Calculated properties

r²SCAN+rVV10 predicts that a surface As atom (bonded to 3 Ga, and to Ti of the adsorbate; 0.2 Å below the adsorbate-free surface's top heavy atom) beside intact adsorbed Ti(NMe2)4 on clean GaAs(110) (surface coverage 0.74 nm⁻²) has a shortest As-Ga bond distance of 2.40 angstrom, an As-Ga bond length (max) of 2.45 angstrom and a r(As_surf–Ti_ads) of 2.87 angstrom.